DFT results

Q: What does rev-vdW-DF2//r²SCAN+rVV10 give for the reaction O-H* + Hf(MeCp)2Me(OMe) → O-Hf(MeCp)2Me* + MeOH (Hf(MeCp)2Me(OMe) = methoxo(methyl)bis(methylcyclopentadienyl)hafnium) at a full inhibitor layer of trimethoxy(propyl)silane (bound by Si(nPr)(OMe)3 + H* → SiC5H13O2* + CH4O; 2.5 per nm²) on amorphous HfO2 with 6.7 OH per nm² (1.19 nm² cell) (remark: not checked against measurements; a structure isn't fully relaxed; from a constrained structure, not a true saddle; one patch of a glass that a learned potential made)?
A: The TS energy relative to separated reactants is 4.17 eV, the activation barrier from the adsorbed state is 4.89 eV and the ΔETS, inhibited minus uninhibited surface, each at its best site is 4.66 eV.

Task: estimate the r2SCAN result for Gd/Ta co-doped tetragonal Hf0.5Zr0.5O2 (P42/nmc) with 6.25% Gd and 6.25% Ta on the cation sites (unstressed, disorder represented by a single Hf14Zr14Gd2Ta2O64 quasirandom cell) (remark: not checked against measurements; the tetragonal cell is distorted, and is tetragonal only on average; 4f levels left out).
Answer: calculated energy gap (counting any defect levels) 4.49 eV

Task: estimate the ωB97M-V//ωB97X-D3(BJ) result for gaseous PbMe2 (name: dimethyllead).
Answer: Pb 6p weight in the excess-electron MO of the relaxed anion 96 % and √⟨r²⟩ of the excess-electron orbital at the anion's equilibrium structure 2.3 angstrom

Q: What does r2SCAN give for an O atom (bonded to 1 In and 3 Zn; to 1 In and 2 Zn without the defect; 3.02 Å from the defect) at an O vacancy (charge 0; the missing O was bonded to 3 In and 1 Zn; nearest metals In at 2.0 Å, In at 2.4 Å, Zn at 2.6 Å, In at 2.8 Å and Zn at 3.4 Å) in amorphous In-Zn oxide (In:Zn = 1:1) (remark: such values missed their lab check; a learned potential made the glass)?
A: The nuclear quadrupole coupling constant C_Q of ¹⁷O is -2.12 MHz and the electric field gradient asymmetry parameter is 0.47.

Q: What does r²SCAN-D4//ωB97X-D3(BJ) give for the gas-phase dissociative electron attachment e⁻ + YH(OMe)2 → Y(OMe)2⁻ + H (remark: not checked against measurements)?
A: The thermodynamic energy threshold E_thr at 0 K is 2.18 eV.

Task: estimate the r²SCAN on r²SCAN+rVV10 geometries result for a freestanding (001)-oriented monoclinic ZrO2 (P21/c) thin film with a thickness of 2 cation layers (bare surfaces) (remark: not checked against measurements; it may have no barrier to the lower form; only metastable).
Answer: surface energy σ (mean of both faces) 1.81 J/m2, E_rel (reference: bulk monoclinic P21/c) 1514.0 meV per cation and absolute difference in E_vac between the top and bottom surfaces 0.02 eV

Q: What does PBEsol give for perovskite SrTiO3 with 4 Ca for Sr in 8 formula units (one quasi-random cell, (001) film at -1% biaxial strain, space group Pm) (remark: not checked against measurements; for one orientation of the dopants)?
A: The avg. in-plane stress (tensile +, compressive −) is -2.1 GPa.

Task: estimate the PBEsol + Boltzmann transport with a constant mean free path result for Y5Ge4 (space group Cmce, #64) (crystal structure from r²SCAN, cell edges b, c, a in order of increasing length) (remark: the same calculation in r2SCAN missed its lab check; so anisotropic that a polycrystal's value can lie far from the mean).
Answer: single-band carrier concentration at 295 K from the absolute value of the mean RH 0.531 ×10²² cm⁻³ and 295 K Hall mobility per nm of MFP 3.51 cm²/Vs